MgGeN2 in P3m1, (11-20) surface, 9.7 Å film by PBE+D3 → electron affinity χ 4.1 eV
rock-salt ZnO (001), 4.3-Å-thick slab by DFT-PBE → electron affinity χ 4.3 eV; vs measured: ZnO (P63mc): electron affinity = 4.5 eV
ZnWO4 in C2/c, sheet, 1 layer by r2SCAN0 → electron affinity χ 3.4 eV
rhombohedral Bi2Te3 in R-3m, sheet, 2 layers by DFT-HSE06 → electron affinity χ 4.4 eV; vs measured: Bi2Te3 (R-3m): electron affinity = 5.2 eV
corundum-type In₂O₃ (0001) in R3̄c, 9.8-Å-thick slab by PBE0@PBE → electron affinity χ 4.7 eV; vs measured: In2O3 (Ia-3): electron affinity = 4.5 eV
BAs in P6̄m2, two-dimensional (2D) nanosheet, 1L by rev-vdW-DF2 → electron affinity χ 4.3 eV
MoSeS in P3̄m1, two-dimensional (2D) nanosheet, 1L by PBE+D3(BJ) (remark: doubtful) → electron affinity χ 3.6 eV
wurtzite BP (112̄0), 14.4-Å-thick slab by PBE+D4 → electron affinity χ 4.5 eV
Al₂NP (112̄0) in R3m, 8.6-Å-thick slab by PBE+D3 → electron affinity χ 4.3 eV
Ga₂TeSe in Cm, two-dimensional (2D) nanosheet, 2 ML by r2SCAN+D3(BJ) (remark: doubtful) → electron affinity χ 3.8 eV
CsTlClI in P4mm, (110) surface, 13.7 Å film by r2SCAN+D3(BJ) → electron affinity χ 1.7 eV
hexagonal CdSe (101̄0), 11.2-Å-thick slab by DFT-PBEsol → electron affinity χ 4.6 eV; vs measured: CdSe (hexagonal, P63mc): electron affinity = 4.95 eV